DFT results

According to derived from diffusion Monte Carlo on cohesion (with LDA's fixed nodes) and from the RPA on formation and cohesion (on r2SCAN's orbitals), SrAl2S4 (space group Cccm, #66) has a RPA underestimation of the cohesive energy of 0.17 eV atom⁻¹.
According to DFT-r2SCAN, Cu2GaBO4 (space group I-4, #82) has an average volume per atom of 10 A^3/atom.